Computed values

According to HSE06, Cs2Se (space group Fm-3m, no. 225) has a volume of 50.4 Å³/atom.
At the LDA level, Pb2CdSnTe4 (space group R3m, no. 160) shows a volume of 30.2 Å³/atom.
According to optB88-vdW, K2NaBi (space group P63/mmc, no. 194) (-3% biaxial strain parallel to (0001), zero out-of-plane strain) (remark: doubtful: the gap is so narrow that the bands may be crossed or inverted) has a theoretical smallest direct gap of 0.082 eV.
At the r2SCAN+D3(BJ) level, InGaAl2P4 (space group Cm, no. 8) (under biaxial strain of -3% in the (001) plane) shows a mean electronic relative permittivity of 8.309 and a long-wavelength refractive index (mean over directions) of 2.883.